Within r²SCAN+rVV10//rev-vdW-DF2, the MoCl(a) → Mo(a) + Cl(a) dissociation step on the Mo(111) facet (remark: this method puts whole depositions too far uphill) is found to have a reaction energy (each species adsorbed separately) of 0.15 eV.
The reaction Ru(EtCp)2 → Ru(EtCp)* + EtCp* (Ru(EtCp)2 = bis(ethylcyclopentadienyl)ruthenium) on model native oxide of Cu: Cu2O(100), bridging OH coverage 5.6 per nm² (1.43 nm² cell) was studied in rev-vdW-DF2//r²SCAN+rVV10 (remark: not checked against measurements), where its reaction energy (from the separated reactants to the adsorbed products) equals 2.00 eV.